With r2SCAN+rVV10, we obtain for the reaction C2H2(g) → C2H2* (addition to dangling bonds; one C atom bonds to each site) at the two atoms of one dimer (bare Ge and bare Ge) on otherwise hydrogen-terminated Ge(001) 2x1 surface (2.56 nm² cell) (remark: not checked against measurements) an adsorption energy before reaction (negative if bound) of -0.49 eV and a reaction energy (from the separated reactants to the product) of -2.16 eV.